Computed values

Be2CsF8U in R32, #155 by r2SCAN+U -> separation of the two highest valence bands in the VBM spin channel 0.00 eV
Cs2I6Tc in Fm-3m, #225 by r2SCAN+rVV10 -> separation of the two highest valence bands in the VBM spin channel 0.00 eV
Ba2Cu2O6Pt in R-3m, #166 by DFT (r2SCAN) -> separation of the two highest valence bands in the VBM spin channel 0.08 eV
Cd2O7Os2 in Fd-3m, #227 by DFT (r2SCAN) -> separation of the two highest valence bands in the VBM spin channel 0.00 eV
C16H28CoN10O10 in P-1 by r2SCAN+rVV10 -> separation of the two highest valence bands in the VBM spin channel 0.16 eV, absolute VBM↑–VBM↓ separation 0.67 eV
Cr2LiO8Pa in I-4m2, #119 by DFT (r2SCAN) -> separation of the two highest valence bands in the VBM spin channel 0.00 eV
Br6Cs2MoRb in Fm-3m, #225 by r2SCAN+U+rVV10 -> separation of the two highest valence bands in the VBM spin channel 0.05 eV
LiMnRbTe2 in I-4m2, #119 by r2SCAN+rVV10 -> separation of the two highest valence bands in the VBM spin channel 0.46 eV
EuF7Sn in P2_1, #4 by DFT (r2SCAN) -> separation of the two highest valence bands in the VBM spin channel 0.00 eV, absolute VBM↑–VBM↓ separation 1.10 eV
H2Mn2O6S in C2/c, #15 by r2SCAN+U -> separation of the two highest valence bands in the VBM spin channel 0.00 eV
F6FrNiV in Imma, #74 by r2SCAN+U -> separation of the two highest valence bands in the VBM spin channel 0.01 eV
CeNpP4Sr2 in P2/m, #10 by r2SCAN+rVV10 -> separation of the two highest valence bands in the VBM spin channel 0.01 eV
NiNp3O12Rb2 in R-3m, #166 by DFT (r2SCAN) -> separation of the two highest valence bands in the VBM spin channel 0.37 eV, absolute VBM↑–VBM↓ separation 0.21 eV
CrFHO in P2_12_12_1, #19 by r2SCAN+U -> separation of the two highest valence bands in the VBM spin channel 0.02 eV
Ag2NpS6Y2 in C2/m, #12 by DFT (r2SCAN) -> separation of the two highest valence bands in the VBM spin channel 0.01 eV
BaBrMnO2 in Cmcm, #63 by r2SCAN+U -> separation of the two highest valence bands in the VBM spin channel 0.08 eV